Calculated properties

We ran r²SCAN+rVV10 on a surface Ta atom (bonded to H and 10 Ta, and to Si of the adsorbate; level with the adsorbate-free surface's top heavy atom; one of 2 alike) beside the adsorbed product of the step SiH3* → SiH2* + H* (earlier: SiH4 dissociates at its bond to H) on adsorbate-free Ta (110) facet (coverage 0.81 per nm²) (remark: the product may have lower forms) and found that its interatomic distance between bonded Ta and H atoms is 1.95 Å, its shortest Ta-Ta bond distance is 2.75 Å, its largest bonded Ta–Ta distance is 3.59 Å and its length of the Ta-Si bond to the adsorbed species is 2.59 Å. We ran r²SCAN+rVV10 on a surface Ta atom (bonded to H and 3 N, and to S of the adsorbate; level with the adsorbate-free surface's top heavy atom) beside reacted EtSH (split into C2H5 (on Ta), S (on Ta) and H (on Ta)) on bare θ-TaN(0001), ending in Ta (coverage 1.12 per nm²) (remark: the surface is metastable, as it has a lower form; other products may be lower) and found that its interatomic distance between bonded Ta and H atoms is 2.05 Å, its shortest Ta–N bond length is 2.24 Å, its longest Ta–N bond is 2.25 Å and its length of the Ta-S bond to the adsorbed species is 2.42 Å.